First-principles data

When tetragonal RuO$_{2}$ (space group P4$_{2}$/mnm, tetragonal) is calculated with PBEsol, the DOS within ~0.4 eV of E$_{F}$ is 0.688 states/eV per atom, the G$_{VRH}$ is 97.16 GPa, the VRH Young's modulus is 261.7 GPa, the C11 is 313.6 GPa, the C12 is 270.1 GPa and the C13 is 216.8 GPa.